| compound | symmetry | case | functional | remark | result |
|---|---|---|---|---|---|
| hexagonal PtAu | P-6m2, #187 | - | PBE | - | density of states within about 0.2 eV of the Fermi level 0.493 states/eV per atom; mean Fermi velocity 7.415 10⁵ m/s |
| δ′-NbN | P63/mmc | - | WC | - | density of states within about 0.4 eV of the Fermi level 0.210 states/eV per atom |
| (001) monoclinic hafnium diselenide surface | P2<sub>1</sub>/c, #14 | 9.9 Å thin film | RPBE | doubtful: it includes the strain energy of another functional's geometry | surface energy 0.49 J/m2 |
| (0001) beta-germanium nitride surface | P6<sub>3</sub>/m, #176 | 6.2 Å thin film | HSE06@PBE | - | electron affinity 4.77 eV |
| cobalt | - | (110)-oriented film, about 9 Å thick, with iron in place of the outermost cobalt | LDA | - | net moment 1.93 μB/atom |
| WMo3C4 | Imm2 | - | MACE-MPA-0 (machine-learned potential) | - | lowest optical phonon at the zone centre (negative if imaginary) 144.9 cm⁻¹ |
| (10-10) hexagonal MgYGa surface | P-62m, #189 | 18.5 Å thin film | LDA | - | surface energy 1.52 J/m2 |
| (10-10) trigonal Al<sub>6</sub>SbP<sub>2</sub>As<sub>3</sub> surface | P31m, #157 | 18.1 Å thin film | PBEsol | - | ionization energy 5.29 eV |
| Si2CGe | P3m1 | - | r2SCAN+D3(BJ)-ATM | - | density of states within about 0.4 eV of the Fermi level 0.116 states/eV per atom |
| RuIr | P4/mmm | (110) surface, 7.7 Å film | PBEsol | - | work function 5.51 eV |
| α-quartz GeO2 | P3221 | (0001) surface, 9.6 Å film | optB86b-vdW | - | electron affinity 5.17 eV |
| Si<sub>3</sub>H | - | 2D slab | PBEsol | - | theoretical widest gap near the Fermi level 0.761 eV; theoretical gap between filled and empty levels 0.761 eV |